Simulation summary

[TASK] missing O atom near the interface of amorphous ZrO2 with amorphous Al2O3, 3.1 Å into the amorphous ZrO2 from interface 2, at a site bonded to 2 Zr (remark: one site in one model; a lower structure may be missing; the same calculation in HSE06 missed its lab check): thermodynamic transition level ε(+2/+1) relative to the valence band maximum of amorphous ZrO2 = 3.67 eV